Simulation summary

We ran r2SCAN on YBS₃ in No. 167 and found that its ΔEf is -1.38 eV/atom.

When monoclinic fergusonite LuNbO₄ is calculated with PBEsol, the ΔEf is -3.20 eV/atom.